{"formula": "Pd2Si", "sg": "P31m", "case": "Al substituting for Si (site 2 of 2), 1 in 9", "xc": "PBE+rVV10L", "remark": "doubtful: it includes the strain energy of another functional's geometry", "substitution energy [eV]": 0.1}
{"formula": "Nb", "sg": "Im-3m", "case": "(111) surface, 4.7 Å film", "xc": "rev-vdW-DF2", "work function [eV]": 3.9, "measured": "work function 4.37 eV (single crystal, (111) face, recommended from several methods)"}
{"formula": "Hf3As2S3", "sg": "P-62m", "case": "(10-10) surface, 18.5 Å film", "xc": "GGA-PBEsol", "mean distance to the nearest neighbour [Å]": 2.499, "distance between the film's outermost nuclei [Å]": 16.67, "shortest distance between two atoms [Å]": 2.282}
{"formula": "CdZnTe2", "case": "(11-20) film, about 9 Å thick ({110} on the underlying cubic axes)", "xc": "GGA-PBEsol", "electron affinity [eV]": 3.7}